1. monoclinic Na<sub>3</sub>GaS<sub>3</sub>(10-2) slab (space group P2<sub>1</sub>/c, No. 14), terminated by Na over Na and 2 S, from the bulk band edges: DFT (r2SCAN) electron affinity 1.12 eV
2. monoclinic Mg<sub>2</sub>MnTe<sub>3</sub>(010) slab (space group Cc, No. 9), terminated by Mg<sub>2</sub>Te<sub>2</sub> over MgMnTe<sub>2</sub>, from the bulk band edges: hybrid DFT (HSE06) electron affinity 3.02 eV
3. monoclinic SrCa(O<sub>2</sub>)<sub>2</sub>(100) slab (space group C2/m, No. 12), terminated by O over O and SrCa, from the bulk band edges: DFT (r2SCAN) electron affinity 1.79 eV
4. Sr2MnGe2O7 (space group P-421m), (110) surface, ending in half a plane of Mn over 2 O, from the bulk band edges: hybrid DFT (HSE06) electron affinity 1.95 eV
5. NaOH (space group P21/m), (001) surface, ending in H over O, from the bulk band edges: hybrid DFT (HSE06) electron affinity -0.37 eV
6. tetragonal Mg<sub>2</sub>TeSe(110) slab (space group I-42d, No. 122), terminated by Mg over TeSe, from the bulk band edges: r2SCAN+rVV10 electron affinity 3.22 eV
7. orthorhombic CsSCN (caesium thiocyanate) (space group Pnma, No. 62), (100) surface, terminated by S over CsC, from the bulk band edges: hybrid DFT (HSE06) electron affinity 0.83 eV
8. orthorhombic HfSiTe<sub>4</sub>(010) slab (space group Cmc2<sub>1</sub>, No. 36), terminated by Te over Te and Te, from the bulk band edges: r2SCAN+rVV10 electron affinity 4.08 eV
9. monoclinic Lu<sub>2</sub>Si<sub>2</sub>O<sub>7</sub> (lutetium disilicate) (space group P2<sub>1</sub>/c, No. 14), (001) surface, terminated by a half layer of O over Si, O, Lu, O, O, O, Lu, O, Si and 2 O, from the bulk band edges: DFT (r2SCAN) electron affinity 2.07 eV
10. SrCr2(P2O7)2 (space group P-1), (001) surface, ending in half a plane of SrCr over O, from the bulk band edges: r2SCAN+U electron affinity 1.61 eV
11. tetragonal Ca<sub>4</sub>Sb<sub>2</sub>S(101) slab (space group I-42d, No. 122), terminated by a half layer of Sb over Ca, from the bulk band edges: hybrid DFT (HSE06) electron affinity 2.23 eV
12. Zn2SnSiP4 (space group I-4), (110) surface, ending in P over ZnSi, from the bulk band edges: hybrid DFT (HSE06) electron affinity 3.97 eV
13. stannite Cu2CdSiTe4 (space group I-42m), (110) surface, ending in Te over 2 Cu, from the bulk band edges: hybrid DFT (HSE06) electron affinity 4.52 eV
14. triclinic CaNbO<sub>4</sub>(100) slab (space group P-1, No. 2), terminated by O over O and Ca, from the bulk band edges: hybrid DFT (HSE06) electron affinity 3.18 eV
15. BaCuP2O7 (space group P-1), (001) surface, ending in CuPO3 over O, from the bulk band edges: hybrid DFT (HSE06) electron affinity 4.23 eV
16. columbite-type zinc metavanadate(110) slab, terminated by O over O and V, from the bulk band edges: hybrid DFT (HSE06) electron affinity 6.02 eV